Simulation summary

trigonal calcium bismuth ruthenium oxide CaBiRuO<sub>6</sub> (P-31c), temperature: 300 K | r2SCAN meta-GGA | median speed of the phonons responsible for heat conduction along the hardest heat-flow direction 1.5 km s⁻¹ | median τ of heat-carrying phonons along the direction of lowest κ 17 ps
orthorhombic BaAl<sub>2</sub>Te<sub>2</sub>Se<sub>2</sub> (Cccm), temperature: 300 K | r2SCAN+rVV10 | median v<sub>g</sub> (heat carriers, highest-κ direction) 1.4 km s⁻¹ | median lifetime of heat-carrying phonons along the direction of highest thermal conductivity 8.6 ps
orthorhombic samarium chromium sulfide SmCrS<sub>3</sub> (Pnma), temperature: 600 K | r2SCAN meta-GGA | median speed of the phonons responsible for heat conduction along the hardest heat-flow direction 1.9 km s⁻¹ | median τ of heat-carrying phonons along the direction of lowest κ 6.3 ps
monoclinic strontium cobalt oxide Sr<sub>6</sub>Co<sub>5</sub>O<sub>15</sub> (C2), temperature: 600 K | r2SCAN+U | median v<sub>g</sub> (heat carriers, highest-κ direction) 2.7 km s⁻¹ | median lifetime of heat-carrying phonons along the direction of highest thermal conductivity 0.40 ps
rhombohedral magnesium cobalt chloride Mg<sub>3</sub>CoCl<sub>8</sub> (R-3m), temperature: 600 K | r2SCAN+U+rVV10 | median v<sub>g</sub> (heat carriers, highest-κ direction) 2.5 km s⁻¹ | median lifetime of heat-carrying phonons along the direction of highest thermal conductivity 2.8 ps
triclinic CrPS<sub>4</sub> (P-1), temperature: 300 K | r2SCAN+rVV10 | median v<sub>g</sub> (heat carriers, highest-κ direction) 3.2 km s⁻¹ | median lifetime of heat-carrying phonons along the direction of highest thermal conductivity 11 ps
trigonal barium manganese rhodium oxide BaMnRhO<sub>6</sub> (P312), temperature: 600 K | r2SCAN meta-GGA | median v<sub>g</sub> (heat carriers, highest-κ direction) 2.0 km s⁻¹ | median lifetime of heat-carrying phonons along the direction of highest thermal conductivity 2.4 ps
orthorhombic erbium chromium sulfide Er<sub>3</sub>CrS<sub>6</sub> (Pnnm), temperature: 300 K | r2SCAN meta-GGA | median v<sub>g</sub> (heat carriers, highest-κ direction) 1.8 km s⁻¹ | median lifetime of heat-carrying phonons along the direction of highest thermal conductivity 7.8 ps
hexagonal barium tin oxide BaSn<sub>3</sub>O<sub>4</sub> (P-62c), temperature: 600 K | r2SCAN meta-GGA | median speed of the phonons responsible for heat conduction along the hardest heat-flow direction 1.3 km s⁻¹ | median τ of heat-carrying phonons along the direction of lowest κ 16 ps
ThNF (R-3m), at 300 K | r2SCAN meta-GGA | median v<sub>g</sub> (heat carriers, highest-κ direction) 2.0 km s⁻¹ | median lifetime of heat-carrying phonons along the direction of highest thermal conductivity 13 ps
orthorhombic gold fluoride AuF (Pnma), temperature: 300 K | r2SCAN+rVV10 | median speed of the phonons responsible for heat conduction along the hardest heat-flow direction 0.73 km s⁻¹ | median τ of heat-carrying phonons along the direction of lowest κ 11 ps
Mn2TeS6 (C2/m), at 300 K | r2SCAN+rVV10 | median speed of the phonons responsible for heat conduction along the hardest heat-flow direction 1.7 km s⁻¹ | median τ of heat-carrying phonons along the direction of lowest κ 43 ps